Simulation summary

[TASK] single Si vacancy in the near-interface region of HfSiO4 on (001)-oriented Si, 3.1 Å into the Si from interface 1, the upper (001) face of Si against HfSiO4 (remark: one site in one model; one charge is only metastable; includes a wider rearrangement of the stack; the defect moves or rebonds away from this site; the same calculation in HSE06 missed its lab check): thermodynamic transition level ε(0/-1) relative to the Si valence band maximum = 1.23 eV
[r2SCAN] H interstitial near the interface of SiO2 on Si(001) at +1.5% biaxial strain, 1.2 Å into the amorphous SiO2 from interface 1, bonded to 1 Si at charge +1, bonded to 1 H at charge -1 (remark: one site in one model; one charge is only metastable; includes a wider rearrangement of the stack; its rebonding leaves an atom further out short of a bond; the defect moves or rebonds away from this site; not converged with the cell's size; its depth differs with its charge; the same calculation in HSE06 missed its lab check): thermodynamic transition level ε(+1/-1) relative to the Si valence band maximum = 0.73 eV
[HISS] interstitial H near the HfO2/Si(001) interface, 0.8 Å into the amorphous HfO2 from interface 2, the lower (001) face of Si against HfO2, bonded to 1 O at charge +1, bonded to 2 Hf at charge -1 (remark: one site in one model; its depth differs with its charge; the same calculation in HSE06 missed its lab check): thermodynamic transition level ε(+1/-1) relative to the Si valence band maximum = 1.06 eV